Simulation summary

Formula & Symmetry & Case & Functional & Result \\
\hline
PtNi3 & I4/mmm & - & HSEsol & computed band gap 0.00 eV \\
MoP2 & Cmc21 & Ni substituting for Mo, 1 in 12 & DFT (PBEsol) & substitution energy 2.11 eV \\
InGa2Te3 & C2/m & - & HSE06+D3 & mean spacing of the layers 7.815 Å \\
GaI2 & C2 & Br_I center (site 2 of 2), 1 out of 16 & r2SCAN meta-GGA & substitution energy -0.45 eV \\